DFT results

Li2InGaO4 in I-4, at 6 GPa; PET-OMat-S+D3(BJ) (machine-learned potential) (remark: without LO-TO splitting); highest phonon wavenumber at q = 0 (without LO–TO splitting) 649 cm-1
MoP2 in Cmc2_1, no. 36, +2% biaxial strain in the (100) plane, other dimensions held; PET-MAD-S 1.6 (machine-learned potential) (remark: without LO-TO splitting); highest phonon wavenumber at q = 0 (without LO–TO splitting) 458 cm-1
SrGaP in P3m1, no. 156; PET-OMAD-S (machine-learned potential) (remark: without LO-TO splitting); highest phonon wavenumber at q = 0 (without LO–TO splitting) 253 cm-1
BSe in Fmm2, no. 42; SevenNet-0+D3(BJ) (machine-learned potential) (remark: doubtful: it relaxed to a cell whose proportions differ from the given one's by over 8%; without LO-TO splitting); highest phonon wavenumber at q = 0 (without LO–TO splitting) 909 cm-1
NbMoN in P4/nmm, no. 129, +2% biaxial strain in the (001) plane; DFT-HSE06 (remark: without LO-TO splitting); highest phonon wavenumber at q = 0 (without LO–TO splitting) 617 cm-1
Tl2CdZnF6 in P4/mmm, no. 123, at 8 GPa; DFT-r2SCAN (remark: without LO-TO splitting); highest phonon wavenumber at q = 0 (without LO–TO splitting) 593 cm-1
Ta3W2Ni in P4/mmm, no. 123; SevenNet-l3i5 (machine-learned potential) (remark: without LO-TO splitting); highest phonon wavenumber at q = 0 (without LO–TO splitting) 184 cm-1
Cd2STe in P3m1, no. 156; DFT-PBEsol (remark: without LO-TO splitting); highest phonon wavenumber at q = 0 (without LO–TO splitting) 281 cm-1
Ca2Ge4AsP3 in Pm, no. 6; r²SCAN+rVV10 (remark: without LO-TO splitting); highest phonon wavenumber at q = 0 (without LO–TO splitting) 310 cm-1
HgBe3S3Se in R3m, no. 160, +2% uniaxial strain along [11-20]; DFT-PBEsol (remark: without LO-TO splitting); highest phonon wavenumber at q = 0 (without LO–TO splitting) 637 cm-1
AuCu2In in I-4m2, no. 119; DFT-r2SCAN (remark: without LO-TO splitting); highest phonon wavenumber at q = 0 (without LO–TO splitting) 174 cm-1
LiFeF6 in R-3; DFT (LDA) (remark: without LO-TO splitting); highest phonon wavenumber at q = 0 (without LO–TO splitting) 686 cm-1
TaWAs2 in Imm2, no. 44; DFT (LDA) (remark: without LO-TO splitting); highest phonon wavenumber at q = 0 (without LO–TO splitting) 286 cm-1
Nb4Ta3Mo2 in P-3m1; PET-OMAD-S (machine-learned potential) (remark: without LO-TO splitting); highest phonon wavenumber at q = 0 (without LO–TO splitting) 218 cm-1
ZrTi2AgN in P4/mmm, +1% uniaxial strain along [110]; PET-OMAD-S (machine-learned potential) (remark: without LO-TO splitting); highest phonon wavenumber at q = 0 (without LO–TO splitting) 628 cm-1
FrRb3Br4 in Cmmm, no. 65; PET-MAD-S 1.6 (machine-learned potential) (remark: without LO-TO splitting); highest phonon wavenumber at q = 0 (without LO–TO splitting) 89 cm-1